Calculations on a neutral Ag-site vacancy (VAg) in AgMgBa (I4/mmm) (30 atoms per supercell) with HSE06 yield a DOS within ~0.4 eV of EF of 0.671 states/eV per atom.
With LDA, we obtain for a neutral Pt vacancy in Pt2CuZn (P4/mmm) (32-atom cell) a DOS within ~0.4 eV of EF of 0.548 states/eV per atom.
With LDA, we obtain for a neutral native Ti interstitial (Ti_i) in Ti2S3 (P-31c) (40 atoms per supercell) a DOS within ~0.4 eV of EF of 0.727 states/eV per atom.
With r2SCAN, we obtain for a neutral Ge-site vacancy (VGe) (site 3 of 4) in Sn3Ge4C (P3m1) (32 atoms per supercell) a DOS within ~0.4 eV of EF of 0.234 states/eV per atom.
With TM, we obtain for O substituting for N (ON) in Zr3GeN (Cmcm) (sublattice concentration 1/6) a DOS within ~0.4 eV of EF of 0.453 states/eV per atom.
With HSEsol, we obtain for a neutral native H interstitial (H_i) in CoMgK2H6 (P-3) (30 atoms per supercell) a DOS within ~0.4 eV of EF of 0.160 states/eV per atom.
Calculations on S substituting for Sb (SSb) in Zn2BaSb2 (I4/mmm) (sublattice concentration 1/10) with HISS yield a DOS within ~0.4 eV of EF of 0.141 states/eV per atom.
Calculations on TaTi2Sc3N6 (C2/m) with PBEsol yield a DOS within ~0.4 eV of EF of 0.320 states/eV per atom.